crystal & space group & case & method & remark & result \\
\hline
MnCo3Si6 & Immm & neutral Mn vacancy, Mn-rich & DFT (r2SCAN) & - & formation enthalpy -0.15 eV \\
HfV$_2$C$_2$ & R$\bar{3}$m, no. 166 & (0001) face & DFT (r2SCAN) & - & E$_{surf}$ 2.44 J/m2 \\
Ra4BaO5 & R-3m & - & hybrid DFT (HSE06) & - & calculated bandgap 3.57 eV \\
Fe2W2O9 & Cmmm & - & DFT (r2SCAN) & - & volume 12.5 Å^3/atom \\
TlV$_8$Se$_{14}$S$_2$ & Pmm2, no. 25 & (010) face & DFT (r2SCAN) & - & work function φ 4.78 eV \\
NiCuP$_6$ & Pn$\bar{3}$, no. 201 & - & DFT (r2SCAN) & - & total magnetic moment per atom 0.00 μ_B/atom \\
MgZn2O3 & P63mc & (21-30) surface & DFT (r2SCAN) & - & E$_{surf}$ 1.29 J/m2 \\
Na$_9$CaZr$_{24}$N$_{36}$ & P2, no. 3 & - & DFT (r2SCAN) & - & crystal density 5.23 g/cc; decomposition energy (negative if stable) 35 meV atom⁻¹; energy of cohesion 6.18 eV atom⁻¹; density of states at the Fermi energy 0.22 per eV per atom \\
SiB4CP4 & Cm & - & r²SCAN+rVV10 & - & bulk modulus B$_0$ 180 GPa \\
K$_{12}$(AsO$_5$)(AsO$_4$)$_3$ & P1, no. 1 & - & r²SCAN+rVV10 & - & depth of the in-gap state of the self-trapped hole 3.00 eV; self-trapping energy E$_{ST}$ of a hole 1.49 eV \\
Ni$_2$SnSb & Pmmn, no. 59 & - & RPBE & - & ΔE_H (RPBE) -0.27 eV \\
Cs$_2$TiTeS$_2$ & Cmcm, no. 63 & - & DFT (r2SCAN) & - & crystal density 4.07 g/cc; decomposition energy (negative if stable) -35 meV atom⁻¹; energy of cohesion 3.89 eV atom⁻¹ \\
Mg$_{31}$Zn$_8$RuO$_{40}$ & P4/m, no. 83 & - & hybrid DFT (HSE06) & - & calculated bandgap 2.23 eV \\
TbNiGa4 & Cmcm & - & DFT (r2SCAN) & 4f moments left out & total magnetic moment per atom 0.00 μ_B/atom \\
AcInO$_3$ & P6$_3$cm, no. 185 & - & hybrid DFT (HSE06) & - & calculated bandgap 3.37 eV \\
Sc$_3$Pd$_2$Pt$_6$Sn$_4$ & R$\bar{3}$m, no. 166 & - & DFT (r2SCAN) & - & total magnetic moment per atom 0.00 μ_B/atom \\
Sc2CuAl & Fm-3m & - & r²SCAN+rVV10 & - & crystal density 4.09 g/cc; decomposition energy (negative if stable) 44 meV atom⁻¹; energy of cohesion 4.42 eV atom⁻¹; density of states at the Fermi energy 0.62 per eV per atom \\
ReTe$_2$ (rhenium ditelluride) & P$\bar{1}$, no. 2 & - & the study of doping limits (r²SCAN+rVV10, against HSE06's band edges) & - & depth of the n-type pinning level below the bottom of the conduction band -0.41 eV; p-type doping limit above the VBM -1.06 eV \\
LiInO2 & Pmm2 & - & DFT (r2SCAN) & - & ΔE$_f$ -1.92 eV atom⁻¹ \\
Pb$_{15}$RhS$_{32}$ & P1, no. 1 & - & hybrid DFT (HSE06) & - & crystal density 6.14 g/cc; decomposition energy (negative if stable) 84 meV atom⁻¹ \\
Zr$_4$Ta$_2$Pd$_{16}$Ga$_7$ & P4/mmm, no. 123 & - & DFT (r2SCAN) & - & bulk modulus B$_0$ 173 GPa \\
LaPdZn & Pnma, no. 62 & - & DFT (r2SCAN) & - & volume 21.5 Å^3/atom \\
ZnSiO3 & P4/mbm & - & a learned potential, on slabs that it relaxed and DFT didn't & - & ⟨γ⟩_Wulff (MLIP-relaxed slabs, not DFT-relaxed) 0.53 J/m2; relative area of the predominant {hkl} family on the equilibrium crystal shape (ECS), from MLIP-optimized slabs without DFT reoptimization 61 %; equilibrium crystal shape (ECS) flatness (slabs relaxed by ML potential, not DFT) 1; elongation of the Wulff polyhedron based on surface slabs relaxed by a machine-learned force field instead of DFT 3.55; sphericity Ψ of the Wulff construction from slabs optimized with a machine-learned interatomic potential and not with DFT 0.78 \\
Nd6CuW2O13Cl5 & P-1 & - & r²SCAN+rVV10 & - & G 56 GPa; tensile modulus 145 GPa \\